Simulation summary

[transition-state theory on rev-vdW-DF2//r²SCAN+rVV10] bare W(110), reaction [C4H10O3Si]H* + HfCp(NMe2)3 → [C4H10O3Si]Hf(C5H5)(NMe2)2* + HNMe2 (HfCp(NMe2)3 = (cyclopentadienyl)tris(dimethylamido)hafnium) at a full inhibitor layer of butyltrihydroxysilane (bound by Si(nBu)(OH)3 → SiC4H11O3* + ½ H2; 5.4 per nm²), less one molecule per cell,, 1.48 nm² cell, gas at 10 Pa (remark: not checked against measurements; a product has no bond to the surface, and might desorb; an unconfirmed saddle; the reference layer relaxed to a lower form; the separated products may be too high; with estimated vibrations): log10 of the net rate per site in s⁻¹ at 150 °C, ignoring competing reactions = -18.0, log10 of the net rate per site in s⁻¹ at 250 °C, ignoring competing reactions = -15.9, log10 of the net rate per site in s⁻¹ at 350 °C, ignoring competing reactions = -14.5
[transition-state theory on rev-vdW-DF2//r²SCAN+rVV10] amorphous HfO2 with 6.7 OH per nm², reaction [C7H7N]H* + Hf(NMe2)4 → [C7H7N]Hf(NMe2)3* + HNMe2 (Hf(NMe2)4 = tetrakis(dimethylamido)hafnium) at a full inhibitor layer of p-toluidine (bound by toluidine + OH* → C7H8N* + H2O; 4.2 per nm²), 1.19 nm² cell, gas at 10 Pa (remark: not checked against measurements; from a constrained structure, not a true saddle; one patch of a glass that a learned potential made; the final products' energy is unknown; with estimated vibrations): log10 of the net rate per site in s⁻¹ at 150 °C, ignoring competing reactions = -59.1, log10 of the net rate per site in s⁻¹ at 250 °C, ignoring competing reactions = -49.3, log10 of the net rate per site in s⁻¹ at 350 °C, ignoring competing reactions = -42.6
[transition-state theory on rev-vdW-DF2//r²SCAN+rVV10] hydroxylated rutile SnO₂ (110) slab with 4.7 terminal OH/nm² and 4.7 bridging OH/nm², HfCl4 adsorbed, 1.29 nm² cell (remark: not checked against measurements; sensitive to the slab's thickness): Arrhenius activation energy of molecular desorption at 250 °C = 1.33 eV, base-10 logarithm of the rate constant for desorption of the intact molecule in s⁻¹ at 150 °C = 0.9, base-10 logarithm of the rate constant for desorption of the intact molecule in s⁻¹ at 250 °C = 3.9, base-10 logarithm of the rate constant for desorption of the intact molecule in s⁻¹ at 350 °C = 6.0, base-10 logarithm of the rate constant for desorption of the intact molecule in s⁻¹ at 450 °C = 7.4
[transition-state theory on rev-vdW-DF2//r²SCAN+rVV10] bare Cu(111) slab, reaction HfCp2Me2 → HfC11H13* + CH3* (HfCp2Me2 = bis(cyclopentadienyl)dimethylhafnium) at a full inhibitor layer of acetic acid (bound by AcOH → C2H3O2* + ½ H2; 6.7 per nm²), less one molecule per cell,, 1.48 nm² cell, gas at 10 Pa (remark: not checked against measurements; an unconfirmed saddle; the inhibitors move aside, over an unknown barrier; with estimated vibrations): log10 of the net rate per site in s⁻¹ at 150 °C, ignoring competing reactions = -20.1, log10 of the net rate per site in s⁻¹ at 250 °C, ignoring competing reactions = -16.6, log10 of the net rate per site in s⁻¹ at 350 °C, ignoring competing reactions = -14.2
[transition-state theory on rev-vdW-DF2//r²SCAN+rVV10] Cu2O(100) with 5.6 bridging OH per nm² (a model of copper's native oxide), carrying the product of Ru(cymene)(chd) → C16H21Ru* + H* (by C-H scission, and then H2O leaves to the gas, taking the surface's OH with it), reaction Ru(cymene)(C6H7)* + H2 → RuH(C6H7)(cymene·H)*, 1.43 nm² cell, gas at 10 Pa (remark: not checked against measurements; a lower path may exist; the precursor's own reaction is doubtful; with estimated vibrations): log k (base 10, k in s⁻¹) for the surface reaction from the adsorbed state at 250 °C = -3.1
[HSE06-D3(BJ)//r²SCAN+rVV10] amorphous Al2O3 with 7.2 OH per nm², carrying the product of O-H* + Mo(PhEt)2 → O-Mo(PhEt)(PhEt·H)*, reaction Mo(PhEt)(PhEt·H)* + H2 → MoH(PhEt)* + PhEt·H2, 2.22 nm² cell (remark: not checked against measurements; one patch of a glass that a learned potential made; the slab has a lower form): reaction energy from the separated reactants to the adsorbed products = 0.63 eV, E(separated products) − E(separated reactants) = 1.77 eV, energy cost of desorbing the volatile by-product = 1.15 eV
[transition-state theory on HSE06-D3(BJ)//r²SCAN+rVV10] amorphous SiO₂ surface with an OH density of 4.1 nm⁻², reaction AlH3(NMe3) → AlH3* + NMe3 (AlH3(NMe3) = trihydrido(trimethylamine)aluminium) at a full inhibitor layer of (dimethylamino)trimethylsilane (bound by SiMe3(NMe2) + H* → SiC3H9* + C2H7N; 2.8 per nm²), 1.45 nm² cell, gas at 10 Pa (remark: not checked against measurements; from a constrained structure, not a true saddle; one patch of a glass that a learned potential made; the products lie above the transition state; the slab has a lower form; with estimated vibrations): log10 of the net rate per site in s⁻¹ at 150 °C, ignoring competing reactions = -2.9, log10 of the net rate per site in s⁻¹ at 250 °C, ignoring competing reactions = -1.7, log10 of the net rate per site in s⁻¹ at 350 °C, ignoring competing reactions = -1.0
[transition-state theory on rev-vdW-DF2//r²SCAN+rVV10] bare TiN(100) surface, (ethylcyclopentadienyl)(pyrrolyl)ruthenium adsorbed on a full inhibitor layer of bis(dimethylamino)dimethylsilane (bound by SiMe2(NMe2)2 → SiC4H12N* + C2H6N*; 1.1 per nm²), 1.78 nm² cell (remark: not checked against measurements; its electronic state is in doubt; with estimated vibrations): base-10 logarithm of the rate constant for desorption of the intact molecule in s⁻¹ at 150 °C = 12.9